Computed values

We ran DD-PBE0 on HSE06 geometries on the nitrogen interstitial in monoclinic ZrO$_2$ (space group P2$_1$/c, No. 14) (charge 0, spin 1/2, about C1 symmetry, nucleus: Zr with 7 O at 2.08 to 2.32 Å and 1 N at 2.22 Å, 2.22 Å from the atom with the most spin) (remark: this charge is never the stable one) and found that its e²qQ/h (⁹¹Zr) is 28.8 MHz and its local spin population from Voronoi analysis is -0.009 electrons.
When a vacancy of O next to a vacancy of O in HfZrO4 (space group Pc) (polar orthorhombic phase, Hf and Zr in alternate (001) planes, charge -1, spin 1/2, on the O site with 2 Hf and 2 Zr at a mean 2.19 Å and the O site with 2 Hf and 2 Zr at a mean 2.19 Å, about C1 symmetry, nucleus: Zr with 6 O at 2.07 to 2.24 Å, 3.4 Å from the atom with the most spin) is calculated with PBEsol on HSE06 geometries (remark: not checked against measurements; this charge is never the stable one), the e²qQ/h (⁹¹Zr) is -34.5 MHz.
When a vacancy of Si in ZrSiO4 (space group I41/amd) (charge -1, spin 1/2, about C1 symmetry, nucleus: Zr with 8 O at 2.10 to 2.28 Å, 3.1 Å from the atom with the most spin) is calculated with r²SCAN on HSE06 geometries (remark: the state is in doubt), the e²qQ/h (⁹¹Zr) is -14.3 MHz and the local spin population from Voronoi analysis is 0.004 electrons.